Computed values

With ωB97M-V/SMD//B3LYP-D4 with no outer waters, we obtain for the neutral complex [MoO$_2$(C$_2$H$_3$O$_3$)(OH)(H$_2$O)] in water (distorted octahedral, singlet, ligand bound by 1 alcohol OH and 1 carboxyl O, protonated at coordinated alcohol O; ligand, in any protonation state: glycolate) an IAO-derived charge on the molybdenum atom of 1.88 e, an intrinsic atomic orbital charge on the glycolate ligand of -0.45 e, a mean intrinsic atomic orbital (IAO) charge per oxo group of -0.58 e, a net charge of the coordinated OH group in the intrinsic atomic orbital basis of -0.38 e, a total IAO partial charge of the H₂O ligand of 0.12 e and a maximum hydrogen IAO charge of 0.440 e.

Calculations on [MoO$_2$(H$_2$O)$_4$]2+ in water (distorted octahedron, spin multiplicity 1) with ωB97M-V/SMD//B3LYP-D4 with no outer waters yield an IAO-derived charge on the molybdenum atom of 1.93 e, a mean IAO charge of the aqua ligands of 0.24 e, a mean intrinsic atomic orbital (IAO) charge per oxo group of -0.44 e and a maximum hydrogen IAO charge of 0.471 e.

With ωB97M-V/SMD//B3LYP-D4 with no outer waters, we obtain for [MoO$_2$F$_3$(OH)]²⁻(aq) (distorted octahedron, spin multiplicity 1) an IAO-derived charge on the molybdenum atom of 1.98 e, an average intrinsic atomic orbital (IAO) charge per F ligand of -0.70 e, a mean intrinsic atomic orbital (IAO) charge per oxo group of -0.69 e, a net charge of the coordinated OH group in the intrinsic atomic orbital basis of -0.49 e and a maximum hydrogen IAO charge of 0.391 e.

With ωB97M-V/SMD//B3LYP-D4 with no outer waters, we obtain for aqueous [MoO2Cl2(H2O)2] (distorted octahedral, singlet) an IAO-derived charge on the molybdenum atom of 1.65 e, an average intrinsic atomic orbital (IAO) charge per Cl ligand of -0.45 e, a mean IAO charge of the aqua ligands of 0.12 e, a mean intrinsic atomic orbital (IAO) charge per oxo group of -0.49 e and a maximum hydrogen IAO charge of 0.435 e.